DFT results

wurtzite AlN co-doped with Be (12.5% of cation sites) and Zr (12.5% of cation sites), zero stress, single Al36Be6Zr6N48 SQS, homogeneous polarization switching via the nonpolar h-BN-like phase
functional: r2SCAN+rVV10
average displacement of the anions with respect to the cations: 1.082 angstrom
mean effective charge of an anion over its switching displacement: -2.95 e

Pca2₁ Hf0.5Zr0.5O2 with Sr on 6.25% and Ta on 12.5% of the cation sites, stress-free cell, one SQS of composition Hf13Zr13Ta4Sr2O64, uniform +P to -P reversal, polar ↔ spacer layers
functional: r2SCAN+rVV10
average displacement of the anions with respect to the cations: 0.538 angstrom
mean effective charge of an anion over its switching displacement: -1.98 e

In-substituted polar orthorhombic HfO2 with In on 6.25% of cation sites and 1.56% of the O sites vacant to compensate it, (001) film, -2% biaxial strain, Hf30In2O63 SQS cell, homogeneous polarization switching via Pbcm with O crossing the cation planes
functional: r2SCAN+rVV10
average displacement of the anions with respect to the cations: 0.700 angstrom
mean effective charge of an anion over its switching displacement: -1.99 e

Sr-substituted polar orthorhombic HfO2 with Sr on 6.25% of cation sites and 3.12% of the O sites vacant to compensate it, -2% biaxially strained (001) film, disorder represented by a single Hf30Sr2O62 SQS, concerted polarization flip along the tetragonal pathway
functional: r2SCAN+rVV10
remark: the tetragonal structure is distorted
average displacement of the anions with respect to the cations: 0.474 angstrom
mean effective charge of an anion over its switching displacement: -2.03 e